Relaxed structures from a DFT study of Al on Ge's site next to Si on Ge's site in GeO2 (P3121)

They can include metastable forms, forms that only their symmetry keeps from distorting, and reference structures, such as a clean host or a free molecule. Many lattices were held, and may come from another functional. Learned potentials proposed many of the starting structures, and made any amorphous part.

A supercell with the defect (1 Al, 40 Ge, 84 O and 1 Si atoms, net moment 1 μB), relaxed in HSE06:
126
Lattice="-2.4936 4.3191 -11.3491 12.4682 -4.3191 0 -9.9746 -8.6383 0" pbc="T T T"
Ge -3.636 -6.265 -11.336
Ge 1.372 -6.275 -11.341
Ge -1.106 -1.963 -11.332
Ge 3.826 -1.956 -11.333
Ge -6.108 -1.948 -11.347
Al -3.482 2.501 -11.279
O -9.233 -4.732 -10.839
O -4.268 -4.722 -10.842
O 0.761 -4.734 -10.822
O -6.738 -0.407 -10.843
O -1.715 -0.43 -10.819
O 3.222 -0.413 -10.832
O 8.274 -0.343 -10.795
O -3.75 1.287 -10.084
O -3.778 -7.305 -9.95
O 1.236 -7.331 -9.963
O -6.252 -3.001 -9.967
O -1.256 -3.033 -9.965
O 3.71 -3.029 -9.971
O 1.185 1.291 -10.013
Ge -10.214 -4.324 -9.461
Ge -5.233 -4.311 -9.45
Ge 4.752 -4.323 -9.456
Ge -2.766 0.004 -9.495
Ge 2.222 0.012 -9.466
Ge 7.257 0.031 -9.469
Ge -0.228 -4.331 -9.445
O -3.757 -1.322 -8.954
O 6.215 -1.276 -8.957
O -1.273 3.006 -8.964
O -6.267 -5.603 -8.925
O -1.251 -5.633 -8.929
O 3.736 -5.63 -8.933
O 1.219 -1.305 -8.939
O -9.225 -3.92 -8.084
O -4.226 -3.91 -8.084
O 0.765 -3.912 -8.075
O 5.75 -3.893 -8.097
O -1.792 0.418 -8.099
O 3.217 0.428 -8.099
O -1.787 -8.213 -8.038
Ge -6.126 -6.683 -7.565
Ge 3.866 -6.703 -7.566
Ge -3.605 -2.369 -7.573
Ge 1.378 -2.369 -7.567
Ge 6.363 -2.344 -7.596
Ge -1.145 1.941 -7.584
Ge -1.13 -6.688 -7.546
O 3.023 -2.595 -7.06
O 8.002 -2.588 -7.068
O 0.495 1.696 -7.06
O -4.488 -6.924 -7.041
O 0.512 -6.922 -7.028
O -6.96 -2.625 -7.048
O -1.971 -2.611 -7.03
O 0.514 -10.351 -6.203
O -6.987 -6.055 -6.185
O 3.018 -6.056 -6.188
O -1.982 -6.014 -6.182
O -4.463 -1.72 -6.198
O 0.53 -1.722 -6.188
O 5.52 -1.714 -6.204
Ge -8.628 -6.313 -5.674
Ge -3.623 -6.272 -5.679
Ge 1.377 -6.276 -5.662
Ge 6.363 -6.275 -5.687
Ge -1.11 -1.952 -5.667
Ge 3.881 -1.951 -5.686
Ge 8.845 -1.942 -5.689
O 3.231 -9.092 -5.15
O -4.249 -4.735 -5.16
O 5.742 -4.741 -5.168
O -1.72 -0.404 -5.162
O 3.267 -0.414 -5.162
O -1.733 -9.046 -5.147
O 0.784 -4.728 -5.141
O -8.758 -7.393 -4.309
O -3.75 -7.325 -4.296
O 1.237 -7.345 -4.292
O -6.237 -3 -4.293
O -1.227 -2.99 -4.268
O 3.741 -3.02 -4.318
O 8.71 -3.021 -4.319
Ge 2.248 -8.661 -3.78
Ge -2.727 -8.629 -3.778
Ge -5.246 -4.334 -3.795
Ge -0.173 -4.282 -3.757
Ge 4.749 -4.329 -3.797
Ge 9.761 -4.294 -3.797
Ge 2.274 -0.031 -3.782
O 1.225 -9.962 -3.253
O -6.268 -5.623 -3.256
O 3.726 -5.631 -3.27
O 8.772 -5.636 -3.275
O 6.227 -1.297 -3.262
O -1.21 -5.569 -3.223
O 1.337 -1.375 -3.237
O -6.711 -8.228 -2.416
O -1.73 -8.201 -2.415
O 3.254 -8.242 -2.417
O -4.245 -3.916 -2.416
O 5.747 -3.916 -2.428
O 10.722 -3.914 -2.398
O 0.825 -3.789 -2.428
Ge 1.361 -11.011 -1.865
Ge -6.11 -6.693 -1.886
Ge -1.103 -6.673 -1.88
Ge 3.862 -6.701 -1.901
Ge -3.71 -2.36 -1.902
Ge 6.344 -2.372 -1.896
Si 1.381 -2.342 -1.923
O 3.005 -11.24 -1.361
O -4.464 -6.913 -1.376
O 0.533 -6.926 -1.36
O 5.508 -6.926 -1.381
O 2.905 -2.57 -1.393
O 7.98 -2.605 -1.36
O -2.023 -2.614 -1.269
O 0.497 -1.72 -0.748
O 0.494 -10.335 -0.517
O 3.029 -6.06 -0.513
O -6.962 -6.043 -0.514
O -1.975 -6.02 -0.518
O 7.967 -6.028 -0.514
O 5.45 -1.738 -0.545
Ge 3.804 -1.961 -0.04
